{"formula": "Cd5SnS5Te", "sg": "P3m1", "xc": "MACE-MPA-0 (machine-learned potential)", "minimum optical phonon frequency ω_min at the Γ point (imaginary modes negative) [1/cm]": 13.32}
{"formula": "barium (Ba)", "sg": "Cmcm, #63", "xc": "PET-OMAD-S (machine-learned potential)", "minimum optical phonon frequency ω_min at the Γ point (imaginary modes negative) [1/cm]": 36.10}
{"formula": "Mg2STe", "sg": "P3m1", "xc": "CHGNet 0.3.0 (machine-learned potential)", "minimum optical phonon frequency ω_min at the Γ point (imaginary modes negative) [1/cm]": 22.12}
{"formula": "TaCuCo4", "sg": "F-43m", "xc": "r2SCAN", "minimum optical phonon frequency ω_min at the Γ point (imaginary modes negative) [1/cm]": 92.17}
{"formula": "intermetallic LaHfRh2", "sg": "P4/mmm, #123", "xc": "vdW-DF-cx", "minimum optical phonon frequency ω_min at the Γ point (imaginary modes negative) [1/cm]": 59.15}
{"formula": "copper magnesium arsenide (CuMgAs)", "sg": "P6_3mc, #186", "xc": "PBEsol", "minimum optical phonon frequency ω_min at the Γ point (imaginary modes negative) [1/cm]": 19.38}
{"formula": "lithium aluminum telluride (LiAlTe2)", "sg": "I4/mcm, #140", "xc": "PET-MAD-S 1.6 (machine-learned potential)", "minimum optical phonon frequency ω_min at the Γ point (imaginary modes negative) [1/cm]": -113.9}
{"formula": "CaK2H3F", "sg": "Immm, #71", "xc": "PET-MAD-S 1.6 (machine-learned potential)", "minimum optical phonon frequency ω_min at the Γ point (imaginary modes negative) [1/cm]": 60.63}
{"formula": "Ga5AlAs6", "sg": "P3m1", "xc": "r2SCAN", "minimum optical phonon frequency ω_min at the Γ point (imaginary modes negative) [1/cm]": 39.76, "directionally averaged lattice thermal conductivity κ_L at 300 K [W/m·K]": 32.21, "lattice thermal conductivity perpendicular to the c axis at 300 K [W/m·K]": 37.01, "average lattice thermal conductivity of the isotopically pure crystal at 300 K [W/m·K]": 32.81}
{"formula": "molybdenum diarsenide (MoAs2)", "sg": "C2/m, #12", "xc": "PET-MAD-S 1.6 (machine-learned potential)", "minimum optical phonon frequency ω_min at the Γ point (imaginary modes negative) [1/cm]": 139.2}
{"formula": "gold copper gallium oxide (AuCuGa2O4)", "sg": "P-6m2, #187", "xc": "PBEsol", "minimum optical phonon frequency ω_min at the Γ point (imaginary modes negative) [1/cm]": 51.62, "directionally averaged lattice thermal conductivity κ_L at 300 K [W/m·K]": 19.04, "lattice thermal conductivity perpendicular to the c axis at 300 K [W/m·K]": 17.93, "c-axis lattice thermal conductivity at 300 K [W/m·K]": 21.25, "average lattice thermal conductivity of the isotopically pure crystal at 300 K [W/m·K]": 19.27}
{"formula": "LiMgLaPd2", "sg": "I-4m2", "case": "+1.6% uniaxial strain along [100], other dimensions held", "xc": "PET-OMAD-S (machine-learned potential)", "minimum optical phonon frequency ω_min at the Γ point (imaginary modes negative) [1/cm]": 69.91}